Computed values

Crystal  Case  Functional  Remark  Initial-state contribution to the mean oxygen 1s binding-energy shift from the same atoms in the absence of the defect [eV]
amorphous InGaZnO4 (cooled at 270 K/ps)  10 O atoms (those within 4 Å of the defect) at interstitial H (charge -1; as H on metal; nearest metals Zn at 1.7 Å, Zn at 1.7 Å, Zn at 2.4 Å, Zn at 2.5 Å and Zn at 3.0 Å)  r²SCAN  not checked against measurements; a learned potential made the glass; usually not the lowest form at this charge; without the cell's charged background, about 0.2 eV higher per unit of positive charge  -0.38